Calculated properties

- single H substituting for one O in amorphous In–Ge oxide of composition In:Ge = 5:1, per-site values, averaged: DD-PBE0 (remark: a learned potential made the glass; not checked against measurements) energy of reaction per H for incorporation of H from H2 gas into the vacancy, q = 0 before and +1 after filling, E_F at CBM (negative = exothermic) -0.17 eV, energy of reaction per H for incorporation of H from H2 gas into the vacancy, q = +2 before and +1 after filling, E_F at CBM (negative = exothermic) -0.48 eV
- single H substituting for one O in amorphous In–Mg oxide of composition In:Mg = 5:1, per-site values, averaged: r2SCAN (remark: a learned potential made the glass; not checked against measurements) energy of reaction per H for incorporation of H from H2 gas into the vacancy, q = 0 before and +1 after filling, E_F at CBM (negative = exothermic) -0.76 eV, energy of reaction per H for incorporation of H from H2 gas into the vacancy, q = +2 before and +1 after filling, E_F at CBM (negative = exothermic) 0.08 eV